Calculated properties

crystal & symmetry & method & result \\
\hline
CeTiGe & I4/mmm & r²SCAN & shear modulus 48.4 GPa; Young's modulus 119 GPa; Poisson ratio 0.23; density 6.30 g/cm³; hydrostatic bulk modulus 73.2 GPa; universal anisotropy index 0.43 \\
C3H4AgN3 & Pna21 & r2SCAN+rVV10 shifted to the HSE06 gap & refractive index at long wavelengths 1.80; electronic permittivity 3.23; refractive index at 589 nm 1.83; birefringence at long wavelengths 0.190; birefringence at 589 nm 0.203; Abbe number 39 \\
RbKWS$_4$ & P2$_1$/m & r2SCAN+rVV10 & energy above hull 1 meV/atom; cohesive energy 4.36 eV/atom; density 3.61 g/cm³; formation energy with spin-orbit coupling -1.143 eV/atom \\
SrCaAu$_2$Ga$_2$ & P-3m1 & r²SCAN & bulk modulus 60 GPa \\
Ba$_5$Ge$_2$As & I4/mcm & r²SCAN & elastic constant (C11) 59.3 GPa; elastic constant (C12) 15.8 GPa; elastic constant (C13) 18.3 GPa; elastic constant (C33) 37.2 GPa; elastic constant (C44) 15.5 GPa; elastic constant (C66) 19.8 GPa \\
half-Heusler LuPtSb & F-43m & HSE & computed least direct gap 0.42 eV; computed band gap with spin-orbit coupling 0.21 eV; computed least direct gap with spin-orbit coupling 0.21 eV \\
FrIn$_4$Br$_5$ & C2/m & r2SCAN+rVV10 & field gradient Vzz (Fr) 8.31 ×10²¹ V/m²; field gradient's asymmetry (Fr) 0.92 \\
MgGa$_2$GeO$_6$ & C2/c & r²SCAN & mean Bader charge (Mg) 1.78 e; mean Bader charge (Ga) 1.98 e; mean Bader charge (Ge) 2.43 e; mean Bader charge (O) -1.36 e \\
Ca$_2$PbCuF$_8$ & P-1 & r²SCAN & sizes of spin moments (with spin-orbit coupling, Cu) 0.76 μB; net spin moment (with spin-orbit coupling) 1.00 μB per formula unit \\
C$_{13}$H$_{14}$N$_2$O$_3$ & P-1 & r2SCAN+rVV10 & distance to the next valence band 0.01 eV \\
NiPt$_3$ & Pmm2 & r²SCAN & interband ε2 (3 eV) 12; interband ε2 (5 eV) 5.4 \\
Sr3Cu2Sn7 & Cmmm & r²SCAN & colour CIELAB (L*) 82; colour CIELAB (a*) 2; colour CIELAB (b*) 4; colour CIELAB (C*) 5 \\